formula	symmetry	case	method	nearest-neighbour distance of S in the bulk, charge state +2 [Å]	Löwdin atomic charge on S in the bulk (q = +2) [e]
SiC	P6_3mc	substitutional S on the C site at the Si core of the basal 90° Shockley partial dislocation, 4H polytype, Burgers vector 1/3⟨1-100⟩, line along ⟨11-20⟩, glide plane (0001), core structure: glide set, with the single-period reconstruction, one defect per 12.3 Å of line	r²SCAN	2.18	0.00